DFT results

formula & theory & remark & result \\
\hline
RuAl–Si(001) interface & r²SCAN with HSE06 band edges & this method failed its lab check & Schottky barrier to the conduction band 0.68 eV; Schottky barrier to the valence band 0.44 eV \\
I4/mmm TiAl3(101) on P63/mmc V2AlC(0001) & r²SCAN+rVV10 & - & work of separation 4.26 J/m2; minimum distance across the interface d$_{min}$ 2.47 Å; contact potential -0.44 eV \\